Calculated properties

| Formula | System | Functional | Remark | Intrinsic-atomic-orbital (IAO) charge of O (ground state) [e] |
|---|---|---|---|---|
| SiO₂/Si(001) (model 2) | O atom (bonded to 2 Si at 1.62 Å with an angle of 171°; 2.2 Å from the defect's centre; 2.0 Å into the amorphous SiO2 from the interface) at an O vacancy (charge 0; 1.4 Å into the amorphous SiO2 from the interface) in a stack | hybrid DFT (HSE06) | one small model of the interface | -0.93 |